{"compound": "Rb2(OH)Br", "space_group": "P21/m", "system": "p-type carriers", "method": "HSE06 with spin–orbit coupling", "remark": "The holes are so heavy that they may hop rather than move in bands, which the calculation assumes", "maximum PF/τ at 300 K [×10¹⁰ W/(m K² s)]": 11, "maximum PF/τ at 600 K [×10¹⁰ W/(m K² s)]": 12, "maximum PF/τ at 900 K [×10¹⁰ W/(m K² s)]": 9.5}
{"compound": "Cs2Cd(SeO3)2", "space_group": "R-3m", "method": "r2SCAN", "average on-site IFC (Cs) [N/m]": 47, "average on-site IFC (Cd) [N/m]": 113, "average on-site IFC (Se) [N/m]": 566, "average on-site IFC (O) [N/m]": 201}